Calculated properties

Task: estimate the r2SCAN meta-GGA result for the (0 0 1) surface plane of Mg2ZnO3 in I4/mmm (12.7 Å film).
Answer: ionisation energy 4.7 eV

Q: What does r2SCAN meta-GGA give for Zn substituting for Ga (site 2 of 2) in GaAlAs2 in Cm (1 in 9)?
A: The substitutional energy is 1.0 eV.